Calculated properties

Calculations on Ga6AsP4N in #1 with DFT (PBE) yield a mixing energy relative to Ga3P2N and Ga3AsP2 in the Cc structure of 33.70 meV per atom.